First-principles data

Q: What does DFT-r2SCAN give for Mg segregated at the Σ9 (114)[1-10] symmetric tilt grain boundary in fcc Ir (solute on the Ir site 0.5 Å away from the interface plane, boundary area of 1.25 nm² per solute atom) (remark: this method missed its lab check)?
A: The impurity segregation energy with respect to the substitutional position in bulk Ir (negative = attractive) is -0.30 eV.